Calculated properties

Q: What does HSE06 hybrid DFT give for Ba3PdS5 (space group P63/mcm)?
A: The calculated E_gap is 0.00 eV.

Q: What does HSE06 hybrid DFT give for LaN2Y (space group R-3m)?
A: The calculated E_gap is 1.03 eV.

Q: What does HSE06 hybrid DFT give for Ag2BrCl (space group R-3m)?
A: The calculated E_gap is 2.16 eV.

Task: estimate the DFT (PBE) result for In2Mg3Te6 (space group C2).
Answer: calculated E_gap 1.01 eV

Q: What does DFT (PBEsol) give for B3BeCo3Ni (space group Pm)?
A: The calculated E_gap is 0.00 eV.

Q: What does HSE06 hybrid DFT give for MnS2Zn (space group Pmc21)?
A: The calculated E_gap is 3.60 eV.

Q: What does HSE06 hybrid DFT give for garnet-type Ca3In2O12Si3?
A: The calculated E_gap is 5.65 eV.

Task: estimate the r2SCAN meta-GGA result for EuGa2H8 (space group I4/m).
Answer: calculated E_gap 0.99 eV